Calculated properties

Within mTASK, a 2D sheet of diindium trisulfide (In2S3) (space group #8) (1 layer) (remark: doubtful) is found to have a conduction-band effective mass of 0.40 m_0. Sn2PbS2Se(001) surface (space group #36) (8.8 Å film) was studied in DFT-r2SCAN, where its electron affinity equals 3.56 eV.